DFT results

- PRu2SiSr (I4mm, #107), copper incorporated on the ruthenium sublattice (Cu_Ru), 1 out of 10: r2SCAN (remark: doubtful: it includes the strain energy of another functional's geometry) ΔE_sub 1.2 eV
- CuNbRu (I4mm, #107), tantalum incorporated on the niobium sublattice (Ta_Nb), 1 out of 9: HSE06 ΔE_sub -0.2 eV
- MgPb3Se2Te2 (R3m), neutral Pb-on-Te antisite (next to 6 Pb), 32-atom cell: r2SCAN+rVV10 (remark: doubtful: the moment doesn't fit the electron count, so bands are partly filled on this k-mesh) total spin magnetic moment of the cell 1.852 μB, max. atomic spin moment ms 0.521 μB
- Ga4Nb5 (P6_3/mcm, #193): PBEsol D(E) averaged from about 0.4 eV below to about 0.4 eV above EF 0.496 states/eV per atom